When the reaction CN* → C* + N* on Al/Cu-terminated θ-CuAl2(101) is calculated with harmonic transition-state theory on r2SCAN+rVV10//rev-vdW-DF2 (remark: the same calculation in rev-vdW-DF2 missed its lab check on barriers; the surface itself rearranges; the saddle has no imaginary mode on a rigid slab), the log10 of the backward rate constant in site⁻¹ s⁻¹ at 300 °C and unit coverages is -6.0.